Within DD-r2SCAN, a vacancy–Sc defect pair (Vac_{C}–Sc_{Si}) in 4H-silicon carbide [P63mc, No. 186] (C_h–Si_k site pair, total magnetization 0 μ_B (q = +1) and 1 μ_B (q = 0)) (remark: from an extrapolated curve; such barriers missed their lab check, and real ones can be far lower) is found to have a classical e⁻ capture barrier (CCD curve crossing, q_initial = +1) of 1.10 eV.